crystal; system; theory; remark; change in transition-state energy from the clean surface, with both energies relative to the gas [eV]
reaction HCOOH* → HCO* + OH* on Rh(111) precovered with 1.3 (Cp) per nm²; periodic surface cell of 1.57 square nanometres; optB88-vdW//rev-vdW-DF2; "the same calculation in rev-vdW-DF2 missed its lab check on clean surfaces' barriers; the clean surface's cell may differ in width"; -0.20
the reaction Mo((CH3)3CN)2(N(CH3)2)2* → Mo((CH3)3CN)(N(CH3)2)2* + (CH3)3CN* on Mo(110) precovered with 9.1 CO per nm²; 1.75 nm² cell; r²SCAN+rVV10//rev-vdW-DF2; "the same calculation in rev-vdW-DF2 missed its lab check on clean surfaces' barriers; the barrier may be far too high, as the path may not begin at the reactant's lowest pose; the layer rearranges into a higher form than its reference, and a lower one may exist; only an estimate, as no saddle converged; it binds differently on the clean surface"; 6.27
CH₃CH₂I* dissociation to CH₂CH₂I* + H* on C₂H₅/Ru(0001) with 4.9 C₂H₅ species/nm²; periodic surface cell of 1.02 square nanometres; r²SCAN+rVV10//rev-vdW-DF2; "the same calculation in rev-vdW-DF2 missed its lab check on clean surfaces' barriers; the layer has a lower arrangement that the search missed; the barrier may be too high, as the path starts above the reactants' lowest state; the search may have missed a lower arrangement of the layer; the clean surface's value is doubtful"; 1.61
the reaction Ir(CH2CHCHCH2)(Cp)* → Ir(CH2CHCHCH2)* + (Cp)* on Ir(211) precovered with 7.7 CO per nm²; 1.82 nm² cell; rev-vdW-DF2; "this method missed its lab check on clean surfaces' barriers; the barrier may be too high, as the path starts above the reactants' lowest state; the clean surface was searched harder than the layer; DFT didn't follow the whole path; the clean surface's value is doubtful; it binds differently on the clean surface"; 3.62